Simulation summary

## non-crystalline InGaZnO₄ formed by cooling at 3 kelvin per picosecond, Ga atom (bonded to 5 O; 3.54 Å from the defect) at an O vacancy holding one H (charge -1; as H on metal; the missing O was bonded to 1 Ga and 3 Zn; nearest metals Zn at 2.0 Å, Ga at 2.0 Å, In at 2.1 Å, Zn at 2.8 Å and Ga at 2.9 Å)
DFT (r2SCAN) results
remark: not checked against measurements; a learned potential made the glass; metals trap two of the electrons, and in HSE06 such forms are almost never as stable as charge +1; without the cell's charged background, about 0.2 eV higher per unit of positive charge; with the core hole its sign may differ
initial-state Ga 1s binding-energy shift (relative to its element's mean in the defect-free film): -0.02 eV
initial-state Ga 1s binding-energy shift (relative to the same atom without the defect): -0.03 eV